DFT results

[HISS] an O vacancy near the interface of monoclinic HfO2(001) on amorphous SiO2, 2.0 Å into the amorphous SiO2 from interface 1, at a site bonded to 2 Si (remark: one site in one model; a nearby site is lower; a lower state of another sort isn't counted; the same calculation in HSE06 missed its lab check): trap level E_t(+2/0) above E_V of monoclinic HfO2 = 4.91 eV